Computed values

According to r²SCAN+rVV10, VW3S8 (space group #187) has a magnetization M of 0.08 μ_B/atom.
At the r²SCAN+D4 level, AgCsO (space group #139) shows a calculated Eg of 1.86 eV.
According to TM, FeCeSrBaO6 (space group #216) has a formation energy of -2.67 eV/atom.
At the SOGGA level, AlGa2ZnBa (space group #119) shows a calculated Eg of 0.00 eV.